Calculated properties

According to r²SCAN, a N–Ga defect pair (N_O–Ga_Zr) in baddeleyite (zirconium dioxide) (charge +4, at a 3-fold site of O, C1 symmetry) (remark: the structure may be metastable in r2SCAN) has an average distance between the defect N atom and 2 neighboring O atoms of 1.243 Å and a net μ_spin of 0 μB.
At the r²SCAN level, a vacancy–N defect pair (Va_Al–N_O) in rhombohedral perovskite LAO (charge +2, C1 symmetry) shows an average distance between the defect N atom and 2 neighboring O atoms of 1.267 Å and a net μ_spin of 0 μB.
At the HSE06 at r2SCAN's lattice level, N on O's site next to Sr on Hf's site in HfO2 (Pca21) (charge +1, at a 3-fold site of O, C1 symmetry) (remark: the structure may be metastable in r2SCAN) shows an average distance between the defect N atom and 2 neighboring O atoms of 1.445 Å.
At the HSE06 at r2SCAN's lattice level, a N–Mg defect pair (N_O–Mg_Hf) in HZO (HfZrO₄) (Pc, #7) (polar orthorhombic phase, Hf and Zr in alternate (001) planes, charge +3, at a 3-fold site of O, C1 symmetry) shows an average distance between the defect N atom and 2 neighboring O atoms of 1.244 Å.